Task: estimate the DFT-PBEsol result for MnPtNi6 (Fm-3m) (+2.4% biaxial strain in the (111) plane).
Answer: density of states within about 0.2 eV of the Fermi energy 1.196 states/eV per atom, spin polarization near the Fermi level -46.92 %, max. atomic spin moment ms 3.504 μ_B, strain energy per atom 17.06 meV atom⁻¹ and half-trace of the in-plane stress tensor (compression negative) 9.615 GPa

Q: What does DFT-PBEsol give for CoIrNi2Si4 (Pm, no. 6) ((001) plane strained biaxially by -1.5%)?
A: The atomic volume is 12.2 A^3/atom.